First-principles data

With HSE06-D3(BJ)//r2SCAN+rVV10, we obtain for the reaction Zn* + B(CH3)3(g) → [1 B in Zn's place, with 1 CH3 adsorbed]* + Zn(CH3)2(g) at a top Zn atom (originally bonded to 3 O) on bare (10-10) surface of wurtzite ZnO (A = 1.34 nm² per surface cell) (remark: not checked against measurements) a reaction energy of the conversion of -0.75 eV.
With HSE06-D3(BJ)//r2SCAN+rVV10, we obtain for the reaction Hf* + SiCl4(g) → [1 Si in Hf's place]* + HfCl4(g) at a top Hf atom (originally bonded to 5 O) on bare amorphous HfO2 (1.19 nm² cell) (remark: not checked against measurements; one patch of a glass that a learned potential made) a reaction energy of the conversion of -0.20 eV.
Calculations on the reaction Y* + WCl6(g) → [1 W in Y's place, with 3 Cl adsorbed]* + YCl3(g) at a top Y atom (originally bonded to 5 O) on bare bixbyite Y2O3(111) (1.94 nm² cell) with HSE06-D3(BJ)//r2SCAN+rVV10 (remark: not checked against measurements) yield a reaction energy of the conversion of -7.67 eV.
With RPBE//r2SCAN+rVV10, we obtain for the reaction Ti* + TaCl5(g) → [1 Ta in Ti's place, with 1 Cl adsorbed]* + TiCl4(g) at a top Ti atom (originally bonded to 5 O) on pristine rutile TiO$_2$(110) (A = 1.15 nm² per surface cell) (remark: not checked against measurements; sensitive to the slab's thickness) a reaction energy of the conversion of -0.53 eV.
With HSE06-D3(BJ)//r2SCAN+rVV10, we obtain for the reaction Cu* + SiF4(g) → [1 Si in Cu's place, with 3 F adsorbed]* + CuF(g) at a top Cu atom (originally bonded to 1 O) on clean Cu$_2$O(111) (A = 1.24 nm² per surface cell) (remark: not checked against measurements; a state may be metastable; another spin state is close in energy; its electronic state is in doubt; the new atom lies far from the old one's site) a reaction energy of the conversion of 3.13 eV.
Calculations on the reaction Cu* + AlCl3(g) → [1 Al in Cu's place, with 1 Cl adsorbed]* + CuCl2(g) at a top Cu atom (originally bonded to 3 O) on clean CuO(111) (A = 1.39 nm² per surface cell) with RPBE//r2SCAN+rVV10 (remark: not checked against measurements; a lower magnetic state may exist; its electronic state is in doubt; r2SCAN+rVV10 distorts this crystal's cell) yield a reaction energy of the conversion of -0.29 eV.
With r2SCAN+rVV10, we obtain for the reaction Al* + BBr3(g) → [1 B in Al's place]* + AlBr3(g) at a top Al atom (originally bonded to 3 O) on bare amorphous Al$_2$O$_3$ surface (A = 1.11 nm² per surface cell) (remark: not checked against measurements; one patch of a glass that a learned potential made) a reaction energy of the conversion of -1.71 eV.
With RPBE//r2SCAN+rVV10, we obtain for the reaction In* + SnCl4(g) → [1 Sn in In's place, with 1 Cl adsorbed]* + InCl3(g) at a top In atom (originally bonded to 5 O) on bare bixbyite In2O3(111) (1.78 nm² cell) (remark: not checked against measurements) a reaction energy of the conversion of -0.71 eV.